formula; space group; method; remark; result
BaSrGa2; P4/mmm; PET-MAD-S 1.6 (machine-learned potential); without LO-TO splitting; maximum zone-center phonon frequency (no LO-TO splitting) 141 1/cm
Ag2HgSnS3Se; Cm; DFT (PBEsol); without LO-TO splitting; maximum zone-center phonon frequency (no LO-TO splitting) 321 1/cm
La3Zn2Ge; P4/mmm; r2SCAN meta-GGA; -; average volume per atom 26.5 Å³/atom
LuInSe2; R-3m; AK13; -; average electron effective mass 0.76 m0